Calculated properties

α-cristobalite SiO2 (101) with silanol number α_OH = 4.9 nm⁻² (single silanols), Cl atom (in Cl3Si; bonded to Si; one of 3 alike) of the adsorbed product of the step O-SiMe3* + SiCl4 → O-SiCl3* + SiMe3Cl (earlier: SiMe3(NMe2) binds at O-H and loses NMe2 as HNMe2), coverage 0.61 × 10¹⁴ cm⁻² by r²SCAN ΔSCF on r²SCAN+rVV10 geometries (remark: its lab check passed, but had no case like this; the product may have lower forms) -> E_B(Cl 2p3/2) (adsorbate-free surface E_vac = 0, calibrated to one experimental line) 206.24 eV